First-principles data

Q: What does PBEsol+SOC give for CaAu2InS4 (I-42m)?
A: The mean density of states in a window of roughly ±0.2 eV centred on EF is 0.156 states/eV per atom.

Task: estimate the GGA-PBEsol result for MoIr (P4/mmm).
Answer: mean density of states in a window of roughly ±0.2 eV centred on EF 0.522 states/eV per atom and Fermi velocity averaged over the Fermi surface 7.286 10⁵ m/s

Task: estimate the r²SCAN+SOC result for LaNiO3 (Imma).
Answer: mean density of states in a window of roughly ±0.2 eV centred on EF 0.289 states/eV per atom

Task: estimate the PBEsol+SOC result for Ca2La4Mn2ON (I4/mmm).
Answer: mean density of states in a window of roughly ±0.2 eV centred on EF 1.104 states/eV per atom, largest on-site spin moment 3.944 μB and magnitude of the largest atomic orbital magnetic moment 0.011 μB

Task: estimate the r²SCAN result for Ge5Si2C (P3m1).
Answer: mean density of states in a window of roughly ±0.2 eV centred on EF 0.061 states/eV per atom

Q: What does LDA give for BaZnCu (P-6m2)?
A: The mean density of states in a window of roughly ±0.2 eV centred on EF is 0.612 states/eV per atom and the Fermi velocity averaged over the Fermi surface is 5.697 10⁵ m/s.

Task: estimate the GGA-PBEsol result for BaRuAs (P4/nmm) (-1% (001) biaxial strain).
Answer: mean density of states in a window of roughly ±0.2 eV centred on EF 0.752 states/eV per atom, strain energy 2.034 meV per atom and average in-plane stress (σxx + σyy)/2 (tensile > 0) -1.157 GPa

Q: What does HSE03 give for La4CuGa (P4/mmm) (remark: doubtful: it relaxed to a cell whose proportions differ from the given one's by over 8%)?
A: The mean density of states in a window of roughly ±0.2 eV centred on EF is 1.167 states/eV per atom.